DFT results

Rb2Np3O8(TeO3)2 in P-1, No. 2, Np-237 Mossbauer data; r2SCAN; mean isomer shift δ with respect to NpAl2: -50 mm/s
Rb2AlNp3O12 in C2/m, No. 12, Np-237 Mossbauer data; r2SCAN; mean isomer shift δ with respect to NpAl2: -68 mm/s
Tl2ZnNp3O12 in P-1, No. 2, Np-237 Mossbauer data; r2SCAN; mean isomer shift δ with respect to NpAl2: -71 mm/s
Cs2KNp2O7 in P-1, No. 2, Np-237 Mossbauer data; r2SCAN; mean isomer shift δ with respect to NpAl2: -46 mm/s
Np2BrCl5 in Pm, No. 6, Np-237 Mossbauer data; r2SCAN; mean isomer shift δ with respect to NpAl2: 34 mm/s
Np2AsON in P3m1, 237Np Mössbauer spectrum; r2SCAN; mean isomer shift δ with respect to NpAl2: -5 mm/s
Na5Np3O12 in P-62m, 237Np Mössbauer spectrum; r2SCAN; mean isomer shift δ with respect to NpAl2: -62 mm/s
Na3Np2NbN6 in P-1, No. 2, Np-237 Mossbauer data; r2SCAN; mean isomer shift δ with respect to NpAl2: -31 mm/s